Calculated properties

[r2SCAN+rVV10] Ba3Sc2Bi4 [C2/m, no. 12]: calculated band gap = 0.00 eV
[r²SCAN] Ir2Cu2Zn3 [P-1, no. 2]: reflectance (450 nm) = 55 %, reflectance (550 nm) = 55 %, reflectance (633 nm) = 57 %, reflectance (650 nm) = 57 %
[r²SCAN] Ca3MgZn8 [R3m, no. 160]: permittivity at 633 nm (ε1) = -19, permittivity at 633 nm (ε2) = 18
[r²SCAN] Ag6InGa [R-3]: mean Bader basin volume (Ag) = 18.5 Å³, mean Bader basin volume (In) = 19.2 Å³, mean Bader basin volume (Ga) = 16.9 Å³